At the r²SCAN level, the (001) surface plane of Sc2InN3 (scandium indium nitride) (space group Cmcm, #63) (thickness t = 9.1 Å) shows a γ_surf of 1.2 J m-2.
According to PBEsol, the KO3I (010) surface (space group P21/m, #11) (thickness t = 12.7 Å) has a γ_surf of 0.2 J m-2.
According to r²SCAN, the intermetallic CaGa2Al (001) surface (space group Pnma, #62) (thickness t = 5.6 Å) has a γ_surf of 0.9 J m-2.
At the HSE12 level, the potassium calcium bromide (0001) surface (space group R-3, #148) (thickness t = 14.3 Å) (remark: doubtful: it includes the strain energy of another functional's geometry) shows a γ_surf of 0.1 J m-2.